Ba(Hf)-F(O) in monoclinic HfO2 (space group P2_1/c) (oxygen site having 3 hafnium neighbours, mean distance 2.08 Å, excess of spin-up over spin-down worth 0 μB at charge +1 and 1 μB at charge 0) was studied in HSE06 hybrid DFT (remark: one charge is never the lowest (negative U); such energies were too low in their lab check), where its vertical emission energy for recombination of a conduction band electron with the defect in charge state +1 equals 0.24 eV.